the first intermediate in the aqueous cleavage of the Ge-S bond of Ge(OH)3-SGeH3 (a cluster model of sulfur-passivated germanium) by HF with H3O⁺, 3 further explicit waters, etchant at 1 mol/L, its parts already together, associative path; at this point: adduct by ωB97M-V/SMD//B3LYP-D4 => Wiberg bond index of the Ge–S bond to the leaving group 0.95, IAO charge on the central Ge atom 1.51 e, partial charge on the leaving sulfur from intrinsic atomic orbital analysis -0.45 e, Ge-F Wiberg bond order (new bond) 0.35
first intermediate in the aqueous oxidation of the Ge-S bond of GeH2(OH)-SGeH3 (a cluster model of GeS2) by Br2, 3 further explicit waters, etchant at 1 mol/L, multistep oxidation; at this point: with the bond whole by ωB97M-V/SMD//B3LYP-D4 => Wiberg bond index of the Ge–S bond to the leaving group 0.81, IAO charge on the central Ge atom 0.94 e, partial charge on the leaving sulfur from intrinsic atomic orbital analysis -0.27 e
intermediate in the aqueous cleavage of the Ge-S bond of Ge(OH)3-SGeH3 (a cluster model of sulfur-passivated germanium) by acid hydrolysis with H3O⁺, 3 further explicit waters, etchant at 1 mol/L, associative path; at this point: adduct by ωB97M-V/SMD//B3LYP-D4 => Wiberg bond index of the Ge–S bond to the leaving group 0.36, IAO charge on the central Ge atom 1.66 e, partial charge on the leaving sulfur from intrinsic atomic orbital analysis -0.23 e
the intermediate in the aqueous cleavage of the Ge-S bond of GeH2(OH)-SGeH3 (a cluster model of GeS2) by water, 3 further explicit waters, in pure water, associative path; at this point: adduct by ωB97M-V/SMD//B3LYP-D4 => Wiberg bond index of the Ge–S bond to the leaving group 0.54, IAO charge on the central Ge atom 1.00 e, partial charge on the leaving sulfur from intrinsic atomic orbital analysis -0.65 e
second transition state in the aqueous oxidation of the Ge-S bond of GeH2(OH)-SGeH3 (a cluster model of GeS2) by Br2, 3 further explicit waters, etchant at 1 mol/L, multistep oxidation; at this point: Ge-O forms and Ge-S breaks by ωB97M-V/SMD//B3LYP-D4 (remark: the vibrations don't confirm a saddle) => Wiberg bond index of the Ge–S bond to the leaving group 0.78, IAO charge on the central Ge atom 0.93 e, partial charge on the leaving sulfur from intrinsic atomic orbital analysis -0.23 e